{"compound": "InGaS2", "system": "atomically thin sheet", "method": "PET-OMat-S (machine-learned potential)", "remark": "doubtful: the cell and its end members may not have kept one structure", "energy of mixing from InS and GaS as such sheets [meV/atom]": 9.769}
{"compound": "In2GaS3", "system": "atomically thin sheet", "method": "GGA-PBE", "remark": "doubtful: the cell and its end members may not have kept one structure", "energy of mixing from InS and GaS as such sheets [meV/atom]": 6.714}